Calculated properties

formula, symmetry, system, theory, volume [Å³/atom]
LaIrGe₃, I4mm, "biaxial ε_∥ = -1%, (001) plane", MACE-MPA-0 (machine-learned potential), 20.1